First-principles data

| compound | symmetry | system | theory | remark | substitution energy [eV] |
|---|---|---|---|---|---|
| As3 P1 Ru2 | Pm | Bi replacing P, 1 out of 4 | DFT (r2SCAN) | - | 1.8 |
| Hg2 Se1 Te1 | I-42d | Sb replacing Te, 1 out of 8 | DFT (r2SCAN) | - | 1.0 |
| ST12 Ge | - | Se at a substitutional site (site 1 of 2), 1 out of 48 | DFT-PBEsol | - | 0.6 |
| ilmenite-type ZnGeO₃ | - | Se replacing Ge, 1 out of 8 | DFT (r2SCAN) | - | 5.1 |
| Ac1 Cl4 K1 | P4/mmm | Li replacing K, 1 out of 4 | hybrid DFT (HSE06) | - | 1.0 |
| Ca1 O6 Te1 Zn2 | R3 | F replacing O (site 1 of 2), 1 out of 24 | MS1 | doubtful: it includes the strain energy of another functional's geometry | -0.3 |
| Ga7 In1 N8 | Pm | O replacing N (site 7 of 8), 1 out of 16 | r²SCAN+D3(BJ) | - | -0.7 |
| ScCuGa2 | P4/mmm | Nb substituting for Sc, 1 in 8 | DFT-PBEsol | - | 0.4 |
| Cd1 Mg2 S6 Zn3 | Cm | Br replacing S (next to 2 Cd and 2 Zn), 1 out of 12 | DFT-PBEsol | doubtful: it relaxed to a cell whose proportions differ from the given one's by over 8% | 1.6 |
| Cd2 Hg1 Mg1 Te4 | Pm | Cu replacing Mg, 1 out of 4 | DFT-PBEsol | doubtful | 2.0 |
| CdI2-type SiS₂ | - | Se replacing Si, 1 out of 9 | HSE06+D3(BJ) | - | 3.3 |
| alpha-Ti | - | Pd at a substitutional site, 1 out of 36 | DFT (r2SCAN) | - | -0.8 |